Simulation summary

LDA predicts that CsNaF2 in R-3m has a hole mass (harmonic mean over directions) of 1.786 m_e. PBEsol predicts that Ti6AlSiC4 in P-6m2 (-0.75% biaxial strain in the (0001) plane) has a calculated band gap of 0.00 eV.